First-principles data

We ran SevenNet-0 (machine-learned potential) on MnCo3Pt2Ni2 (space group P-4m2) (under an applied pressure of 8 GPa) and found that its atomic volume is 12 Å^3/atom. When C5H8N4O4 (space group Cc) (under an applied pressure of 4 GPa) is calculated with r²SCAN+D3(BJ) (remark: without LO-TO splitting), the highest-frequency Γ mode without LO–TO splitting is 3562 1/cm. When SrHg2InBi (space group C2/m) (under biaxial strain of +2% in the (010) plane, other dimensions fixed) is calculated with r2SCAN, the average nearest-neighbor distance ⟨d_NN⟩ is 3.022 Å, the shortest Sr–neighbor distance in the first coordination shell is 3.386 Å and the largest Sr–ligand distance in the first coordination shell is 3.983 Å. We ran MACE-MPA-0 (machine-learned potential) on hexagonal tungsten monocarbide and found that its E − E(P4/nmm) is -363.6 meV/atom. We ran r²SCAN+D3(BJ) on Ga4Se3S (space group P63mc) and found that its lattice parameter a is 3.711 Å, its c-axis length is 31.84 Å, its mass density is 4.790 g/cc, its average nearest-neighbor distance ⟨d_NN⟩ is 2.419 Å, its shortest Se–neighbor distance in the first coordination shell is 2.443 Å and its largest Se–ligand distance in the first coordination shell is 2.445 Å. When BaRh3Sn2 (space group P6/mmm) is calculated with SevenNet-0 (machine-learned potential), the lowest q = 0 optical phonon frequency ν_opt (minus sign if imaginary) is 32.73 1/cm. We ran PET-MAD-S 1.6 (machine-learned potential) on Cu2CdTiSe4 (space group Amm2) and found that its atomic volume is 23 Å^3/atom. We ran PBEsol+DMFT on full-Heusler MnCo2Al (under biaxial strain of +1.5% in the (001) plane, other dimensions fixed) and found that its maximum PM-phase persistent d-shell moment is 3.237 μB and its largest instantaneous d-shell moment m_inst is 3.461 μB. When SnPtS3Te (space group P3m1) is calculated with LDA, the formation energy from the elements is -0.3 eV/atom. We ran HSE06 on cubic perovskite potassium manganese trichloride ((111) biaxial strain, ε = -3%) (remark: doubtful) and found that its hole eff. mass (directional harmonic avg.) is 0.953 m_0. We ran r2SCAN on Pb2SnNbO6 (space group P4/mmm) and found that its density of states within about 0.2 eV of the Fermi energy is 0.426 states/eV per atom. When B3NAs2 (space group P3m1) is calculated with PET-OMat-S (machine-learned potential), the atomic volume is 11 Å^3/atom. When Cs2HfF4Cl2 (space group C2/m) is calculated with PET-MAD-S 1.6 (machine-learned potential), the lowest q = 0 optical phonon frequency ν_opt (minus sign if imaginary) is 28.69 1/cm. When Fe2Si8As3P5 (space group P1) (P1 atomic arrangement with 58% mixed pairs) is calculated with LAK (remark: doubtful: it includes the strain energy of another functional's geometry), the formation energy from the elements is 0.0 eV/atom. We ran rMGGAC on Rh4Co2In2BC (space group I4/mmm) and found that its density of states within about 0.2 eV of the Fermi energy is 0.452 states/eV per atom, its spin polarization ratio near the Fermi energy is -28.32 % and its largest local magnetic moment (spin contribution) is 1.571 μB. We ran r2SCAN on Fe2Pd9Bi (space group P4/mmm) and found that its lattice parameter a is 3.953 Å, its c-axis length is 11.79 Å, its mass density is 11.53 g/cc and its average nearest-neighbor distance ⟨d_NN⟩ is 2.726 Å. We ran r2SCAN on VW (space group R-3m) and found that its density of states within about 0.2 eV of the Fermi energy is 0.988 states/eV per atom, its mean Fermi velocity ⟨v_F⟩ is 5.040 10⁵ m/s and its E − E(Cmmm) is 387.4 meV/atom. We ran r2SCAN on TaNbPd4 (space group Cmmm) ((001) biaxial strain, ε = +2%) and found that its density of states within about 0.2 eV of the Fermi energy is 0.550 states/eV per atom, its strain energy E_s is 15.55 meV/atom and its mean in-plane stress σ_∥ (positive = tensile) is 7.492 GPa. We ran revTPSS on Co2Ni3Si10 (space group Immm) ((001) biaxial strain, ε = +2.4%) and found that its density of states within about 0.4 eV of the Fermi energy is 0.193 states/eV per atom. We ran HSE06 on CaGaSbS (space group R3m) and found that its atomic volume is 31 Å^3/atom. When CdI3 (space group C2) is calculated with mBEEF (remark: doubtful), the m_e* is 1.59 m_0. We ran PBEsol on FrCrS2 (space group R-3m) and found that its calculated band gap E_g is 0.7 eV. We ran r2SCAN on BaPt3Cu2 (space group P6/mmm) (uniaxial strain ∥ [0001]: +2.4%) and found that its mean strain normal to the load axis is -0.655 %. We ran PBEsol on Co2BC (space group P-6m2) and found that its mass density is 7.322 g/cc, its average nearest-neighbor distance ⟨d_NN⟩ is 1.971 Å, its lattice parameter a is 2.760 Å, its c-axis length is 19.34 Å and its average Co-site bond length (6 nearest neighbors) is 2.001 Å.